Computed values

According to HSE06+D3(BJ), an interstitial H defect in the near-interface region of an amorphous Al2O3/monolayer WSe2 stack (4.8 Å into the amorphous Al2O3 from interface 1, bonded to 1 O at charge +1, bonded to 2 Al at charge -1, Fermi level at the VBM of monolayer WSe2, against H2 molecules) (remark: one site in one model; includes a wider rearrangement of the stack; its depth differs with its charge; not checked against measurements) has a formation energy (charge -1) of 2.31 eV.
According to HSE06 hybrid DFT, interstitial C near the interface of nitrided SiO2 on the polar faces of 4H-SiC (5.9 Å into the 4H-SiC from interface 1, the Si face, (0001), of 4H-SiC against nitrided SiO2, bonded to 1 C + 2 Si at charge +2, bonded to 1 C + 3 Si at charge -2, Fermi level at the VBM of 4H-SiC, against graphite) (remark: one site in one model; its rebonding leaves an atom further out short of a bond; not checked against measurements) has a formation energy (charge -1) of 8.98 eV and a formation energy (charge -2) of 11.54 eV.
At the HSE06 hybrid DFT level, substitutional N at the O site in a-InGaZnO with In:Ga:Zn = 1:2:1 (at an O site originally bonded to Ga at 1.82 Å, Ga at 1.87 Å, In at 2.08 Å, Fermi level at the conduction band minimum, against ½N2 and ½O2) (remark: a learned potential made the glass; not checked against measurements, and a related check on crystals missed; one site in one model; includes a lasting rearrangement of the glass) shows a formation energy (charge +1) of 5.91 eV.
According to optB88-vdW//rev-vdW-DF2, CH2 adsorbed on the CH3-precovered (7.9 nm⁻²), Al/Rh-terminated RhAl(110) surface (1.01 nm² cell) (remark: the same calculation in rev-vdW-DF2 missed its lab check on clean surfaces) has a formation energy (against CH4(g) and H2(g)) of 2.06 eV and a change in adsorption energy from the clean surface (positive if weaker) of 0.72 eV.
According to HISS, In_Hf near the a-HfO2/a-InGa3Zn2O8 interface (5.7 Å into the amorphous HfO2 from interface 2, at a site bonded to 7 O, Fermi level at the VBM of amorphous InGa3Zn2O8, against tetragonal In and hcp Hf) (remark: one site in one model; not converged with the cell's size; a hybrid's energy for a metal is a doubtful reference; not checked against measurements) has a formation energy (charge +1) of 6.45 eV.
According to r2SCAN+rVV10//rev-vdW-DF2, CH3CH(CH3)NC(CH2)NCH(CH3)CH3 adsorbed on Co/Si-terminated CoSi2(110) (remark: the same calculation in rev-vdW-DF2 missed its lab check) has a formation energy (against CH4(g), NH3(g) and H2(g)) of 6.37 eV.
At the RPBE//rev-vdW-DF2 level, Al(N(CH3)2)Cp adsorbed on Al/Cu-terminated θ-CuAl2(101) (remark: the same calculation in rev-vdW-DF2 missed its lab check) shows a formation energy (against Al(s), CH4(g), NH3(g) and H2(g)) of 8.17 eV.
At the rev-vdW-DF2 level, N(CH3)2 adsorbed on Pt(111) (remark: this method missed its lab check) shows a formation energy (against CH4(g), NH3(g) and H2(g)) of 1.49 eV.
According to RPBE//rev-vdW-DF2, the CH3CH(CH3)NCHCH–NiSi(010) adsorption system (nickel/silicon surface termination, Miller indices in the b < a < c setting) (remark: the same calculation in rev-vdW-DF2 missed its lab check) has a formation energy (against CH4(g), NH3(g) and H2(g)) of 5.10 eV.
At the HISS level, V_Al near the Al0.5Ga0.5N/GaN(0001) interface, with the Al0.5Ga0.5N pseudomorphic (4.1 Å into the Al0.5Ga0.5N from interface 1, the Ga face, (0001), of GaN against Al0.5Ga0.5N, at a site bonded to 4 N, Fermi level at the VBM of GaN, against fcc Al) (remark: one site in one model; a broken-symmetry spin state; a hybrid's energy for a metal is a doubtful reference; not checked against measurements) shows a formation energy (charge +1) of 8.58 eV.
At the rev-vdW-DF2 level, Zr(CH3NCH2) adsorbate on D0₂₃-type ZrAl3(110), Al termination (remark: this method missed its lab check) shows a formation energy (against Zr(s), CH4(g), NH3(g) and H2(g)) of 1.35 eV.
At the optB88-vdW//rev-vdW-DF2 level, Hf(NH3)Cl3 adsorbed on the Hf/N-terminated HfN(100) surface (remark: the same calculation in rev-vdW-DF2 missed its lab check) shows a formation energy (against Hf(s), HCl(g), NH3(g) and H2(g)) of -8.24 eV.
According to HISS, an O vacancy near the interface of an amorphous Al2O3 layer on a MoS2 monolayer (3.7 Å into the amorphous Al2O3 from interface 1, at a site bonded to 3 Al, Fermi level at the VBM of monolayer MoS2, against O2 molecules) (remark: one site in one model; not checked against measurements) has a formation energy (charge 0) of 7.17 eV.
According to rev-vdW-DF2, SiF3 adsorbed on Si-terminated NbSi2(10-12) precovered with 5.2 Cl per nm² (1.53 nm² cell) (remark: this method missed its lab check on clean surfaces) has a formation energy (against HF(g), SiH4(g) and H2(g)) of -4.29 eV and a change in adsorption energy from the clean surface (positive if weaker) of 0.13 eV.
At the r2SCAN meta-GGA level, a Ge vacancy near the interface of pseudomorphic Si on Si0.75Ge0.25(001) (7.5 Å into the Si0.75Ge0.25 from interface 1, at a site bonded to 2 Ge + 2 Si, Fermi level at the VBM of Si0.75Ge0.25, against Ge) (remark: one site in one model; includes a wider rearrangement of the stack; not checked against measurements) shows a formation energy (charge +2) of 3.62 eV, a formation energy (charge +1) of 3.43 eV, a formation energy (charge 0) of 3.40 eV and a formation energy (charge -1) of 3.70 eV.
According to HSE06 hybrid DFT, a Ga vacancy near the interface of Al2SiO5 on GaN(0001) (4.1 Å into the GaN from interface 2, the N face, (000-1), of GaN against Al2SiO5, at a site bonded to 4 N, Fermi level at the VBM of GaN, against α-Ga) (remark: one site in one model; a hybrid's energy for a metal is a doubtful reference; not checked against measurements) has a formation energy (charge +1) of 6.84 eV, a formation energy (charge 0) of 7.80 eV, a formation energy (charge -1) of 9.33 eV and a formation energy (charge -2) of 11.24 eV.
At the rev-vdW-DF2 level, HCOO adsorbed on Ru(10-15) already carrying 8.9 O adatoms per square nanometre (1.35 nm² cell) (remark: this method missed its lab check on clean surfaces; the search may have missed a lower arrangement of the layer) shows a formation energy (against H2O(g), CH4(g) and H2(g)) of 0.96 eV and a change in adsorption energy from the clean surface (positive if weaker) of 0.91 eV.
According to HISS, the F_O defect in amorphous InGaZnO4 (at an O site originally bonded to Ga at 1.82 Å, Zn at 2.01 Å, In at 2.11 Å, Fermi level at the conduction band minimum, against ½F2 and ½O2) (remark: a learned potential made the glass; not checked against measurements; one site in one model; includes a lasting rearrangement of the glass) has a formation energy (charge +1) of -0.49 eV.
According to HSE06 hybrid DFT, an H-occupied O vacancy in amorphous In-La oxide with In:La = 5:1 (mean over sites, Fermi level at the conduction band minimum, against ½O2 and ½H2) (remark: a learned potential made the glass; not checked against measurements; some of its traps are shallow in r2SCAN, and may ionise in a larger cell) has a formation energy (charge -1) of 4.53 eV.
At the HISS level, N_O near the a-Al2O3/a-InGa3Zn2O8 interface (6.3 Å into the amorphous InGa3Zn2O8 from interface 1, at a site bonded to 1 Ga + 2 In + 1 Zn, Fermi level at the VBM of amorphous InGa3Zn2O8, against N2 molecules and O2 molecules) (remark: one site in one model; not converged with the cell's size; not checked against measurements) shows a formation energy (charge +1) of 2.14 eV.
According to r2SCAN meta-GGA, substitutional N on the O site in amorphous In-Ga-O (In:Ga = 1:5) (at an O site originally bonded to Ga at 1.86 Å, Ga at 1.89 Å, In at 2.08 Å, Fermi level at the conduction band minimum, against ½N2 and ½O2) (remark: a learned potential made the glass; not checked against measurements, and a related check on crystals missed; one site in one model; includes a lasting rearrangement of the glass) has a formation energy (charge +1) of 6.34 eV.
According to r2SCAN meta-GGA, O interstitial near the amorphous HfO2/amorphous Al2O3 interface (0.1 Å into the amorphous Al2O3 from interface 2, bonded to 1 Al + 2 Hf + 1 O at charge 0, bonded to 1 Al + 2 Hf at charge -2, Fermi level at the VBM of amorphous HfO2, against O2 molecules) (remark: one site in one model; not checked against measurements) has a formation energy (charge -2) of 2.51 eV.
According to optB88-vdW//rev-vdW-DF2, OH on acac-precovered Ir(211) (1.6 acac/nm²) (1.82 nm² cell, acac: acetylacetonate) (remark: the same calculation in rev-vdW-DF2 missed its lab check on clean surfaces; the layer has a lower arrangement that the search missed; the search may have missed a lower arrangement of the layer) has a formation energy (against H2O(g) and H2(g)) of -0.63 eV.
At the HISS level, interstitial O near the interface of amorphous HfO2 on monolayer MoS2 (5.5 Å into the amorphous HfO2 from interface 1, bonded to 1 Hf + 1 O at charge +1, bonded to 3 Hf at charge -2, Fermi level at the VBM of monolayer MoS2, against O2 molecules) (remark: one site in one model; not checked against measurements) shows a formation energy (charge +1) of 1.17 eV and a formation energy (charge 0) of 1.09 eV.